Simulation summary

Pd8SbSe2 (space group C2/m), (100) surface, 13.9 Å film / r²SCAN / work function Φ: 4.75 eV